gold gallium selenide (AuGaSe$_2$) in I$\bar{4}$2d
functional: HSE
enthalpy of formation: -0.42 eV atom⁻¹

SnMoTe4 in Pmmn
functional: r²SCAN
remark: doubtful: it includes the strain energy of another functional's geometry
enthalpy of formation: -0.03 eV atom⁻¹

Mn-Fe-Al compound MnFe$_2$Al in Fm$\bar{3}$m
functional: GGA-PBEsol
remark: not the ground state
enthalpy of formation: -0.22 eV atom⁻¹

In2Al2N3Sb in Pmm2
functional: LDA
enthalpy of formation: -0.55 eV atom⁻¹

InAl2PAs2 in Immm
functional: PET-OMAD-S (machine-learned potential)
enthalpy of formation: -0.18 eV atom⁻¹

Cr-Ru compound Cr$_3$Ru in Immm
functional: r²SCAN
enthalpy of formation: 0.29 eV atom⁻¹

zirconium tantalum niobium silicide (ZrTaNbSi$_6$) in P2
functional: PET-OMAD-S (machine-learned potential)
enthalpy of formation: -0.62 eV atom⁻¹

thallium copper hafnium selenide (TlCuHfSe$_3$) in Cmcm
functional: HSE
remark: doubtful: it includes the strain energy of another functional's geometry
enthalpy of formation: -0.99 eV atom⁻¹

KYO2 in P63/mmc
functional: LDA
enthalpy of formation: -3.09 eV atom⁻¹

Al$_3$GaN$_2$P$_2$ in Cmm2
functional: r²SCAN
enthalpy of formation: -0.74 eV atom⁻¹

CaRb$_2$I$_3$Cl in Immm
functional: r²SCAN
enthalpy of formation: -2.06 eV atom⁻¹

Pb$_2$Sn$_2$S$_3$Se in Cm
functional: WC
remark: doubtful: it includes the strain energy of another functional's geometry
enthalpy of formation: -0.50 eV atom⁻¹

Ba-Ca-La-Ir compound BaCaLa$_2$Ir in P4/mmm
functional: LAK
remark: doubtful: it includes the strain energy of another functional's geometry
enthalpy of formation: -0.41 eV atom⁻¹

zinc aluminum sulfide (Zn$_5$Al$_2$S$_8$) in I$\bar{4}$m2
functional: LDA
remark: doubtful: it includes the strain energy of another functional's geometry
enthalpy of formation: -1.02 eV atom⁻¹

hafnium monosulfide in P6$_3$mc
functional: r²SCAN
enthalpy of formation: -1.17 eV atom⁻¹

In2AlGaTe2Se2 in P1
functional: HSE
enthalpy of formation: -0.53 eV atom⁻¹

ZrSbSe in Immm
functional: LDA
enthalpy of formation: -1.01 eV atom⁻¹

PbSi8C in R3m
functional: rev-vdW-DF2
remark: doubtful: it includes the strain energy of another functional's geometry
enthalpy of formation: 0.37 eV atom⁻¹

mercury tin bismuth antimonide (HgSnBiSb) in I2$_1$2$_1$2$_1$
functional: HSE
enthalpy of formation: 0.03 eV atom⁻¹

Zn-Al compound Zn$_4$Al in Cmmm
functional: GAM
remark: doubtful: it relaxed to a cell whose proportions differ from the given one's by over 8%
enthalpy of formation: 0.26 eV atom⁻¹

Al$_2$SeS in R3m
functional: r2SCAN+D3(BJ)
enthalpy of formation: -0.92 eV atom⁻¹

Cd3Pt4Zn in I4/mmm
functional: r2SCAN+D3(BJ)-ATM
enthalpy of formation: -0.44 eV atom⁻¹

magnesium strontium sulfide (Mg$_2$SrS$_3$) in P$\bar{3}$m1
functional: LDA
enthalpy of formation: -1.86 eV atom⁻¹

ZrTi$_2$S$_5$Se in P3m1
functional: r2SCAN+rVV10
enthalpy of formation: -1.62 eV atom⁻¹

AgSr$_2$O$_2$Br in R$\bar{3}$m
functional: AM05
remark: doubtful: it includes the strain energy of another functional's geometry
enthalpy of formation: -1.97 eV atom⁻¹

indium gallium aluminum phosphide (InGa$_2$Al$_3$P$_6$) in P3m1
functional: GAM
remark: doubtful: it includes the strain energy of another functional's geometry
enthalpy of formation: -0.11 eV atom⁻¹

hafnium zirconium vanadium germanide (HfZr$_3$V$_4$Ge$_4$) in I4mm
functional: GGA-PBEsol
enthalpy of formation: -0.72 eV atom⁻¹

Ca-Ni-Au compound Ca$_2$Ni$_3$Au in R$\bar{3}$m
functional: PET-OMat-S (machine-learned potential)
enthalpy of formation: -0.33 eV atom⁻¹

delafossite copper(I) gallium oxide in R$\bar{3}$m
functional: GGA-PBEsol
enthalpy of formation: -1.41 eV atom⁻¹

magnesium tin telluride (Mg$_2$SnTe$_3$) in P$\bar{3}$m1
functional: LDA
remark: doubtful: it includes the strain energy of another functional's geometry
enthalpy of formation: -0.63 eV atom⁻¹

BaPb2SrO4 in P4/mmm
functional: HSE
enthalpy of formation: -1.73 eV atom⁻¹

Ir-Pt-Ni-Al compound Ir$_2$PtNiAl$_2$ in P4mm
functional: GGA-PBEsol
enthalpy of formation: -0.54 eV atom⁻¹